DFT results

## NbMoS2Se2 (space group P3m1)
rev-vdW-DF2 results
heat of formation: -0.92 eV/atom